Pb<sub>2</sub>K<sub>2</sub>Ge<sub>2</sub>O<sub>7</sub> (P-3, #147)
functional: GGA-PBEsol
E<sub>form</sub>: -1.67 eV per atom

strontium carbonate (P2<sub>1</sub>/m, #11), (010) surface plane, 7.6 Å film
functional: HSE
theoretical min. direct gap: 5.441 eV